Ag2NbO3 (R-3) by r2SCAN+rVV10 -> density 6.85 g/cm³, energy above competing phases 22 meV/atom, cohesive energy 5.35 eV/atom, states at Fermi level 0.04 per eV per atom
Sr3P2 (I41/amd), no spin by DFT-r2SCAN -> density 2.98 g/cm³, cohesive energy 3.47 eV/atom, states at Fermi level 0.373 per eV per atom [experimental value: Sr3P2 (phase not stated): density = 2.68 g/cm³]
MnCoAl2 (Fm-3m), no spin by DFT-r2SCAN -> density 5.96 g/cm³, cohesive energy 3.94 eV/atom, states at Fermi level 1.647 per eV per atom
YCu3O6 (#12) by DFT-r2SCAN -> density 5.44 g/cm³, energy above competing phases 77 meV/atom, cohesive energy 4.70 eV/atom
V3MnCo4 (#229) by r2SCAN+rVV10 -> density 7.80 g/cm³, energy above competing phases 31 meV/atom, cohesive energy 4.93 eV/atom, states at Fermi level 0.49 per eV per atom
HfNi2N (#129) by DFT-r2SCAN -> density 10.89 g/cm³, energy above competing phases 462 meV/atom, cohesive energy 5.63 eV/atom, states at Fermi level 0.69 per eV per atom
Y2MgO4 (C2/m) by DFT-r2SCAN -> density 4.81 g/cm³, energy above competing phases 89 meV/atom, cohesive energy 6.57 eV/atom
MoMn4C2 (C2/c) by DFT-r2SCAN -> density 7.18 g/cm³, energy above competing phases 100 meV/atom, cohesive energy 4.82 eV/atom, states at Fermi level 0.41 per eV per atom
ZrTaN3 (#1) by DFT-r2SCAN -> density 8.43 g/cm³, energy above competing phases -25 meV/atom, cohesive energy 7.15 eV/atom
SiTeSe (#11) by rev-vdW-DF2 -> density 5.17 g/cm³, energy above competing phases 97 meV/atom, states at Fermi level 0.27 per eV per atom
FeNiAs (#129) by DFT-PBEsol -> density 8.60 g/cm³, energy above competing phases 62 meV/atom, states at Fermi level 0.71 per eV per atom
MgZn2Sb2As4 (#12) by r2SCAN+rVV10 -> density 5.78 g/cm³, cohesive energy 2.71 eV/atom, states at Fermi level 0.006 per eV per atom
YCu5S4 (#10) by r2SCAN+rVV10 -> density 5.34 g/cm³, energy above competing phases 32 meV/atom, cohesive energy 4.48 eV/atom
Mn3B (#82) by DFT-r2SCAN -> density 7.14 g/cm³, energy above competing phases 88 meV/atom, cohesive energy 4.12 eV/atom, states at Fermi level 0.46 per eV per atom
Co6RhPt (#225) by DFT-r2SCAN -> density 11.22 g/cm³, energy above competing phases 28 meV/atom, cohesive energy 4.97 eV/atom, states at Fermi level 0.69 per eV per atom
FeAlGe2 (#166) by DFT-r2SCAN -> density 5.28 g/cm³, energy above competing phases 99 meV/atom, cohesive energy 4.03 eV/atom, states at Fermi level 0.24 per eV per atom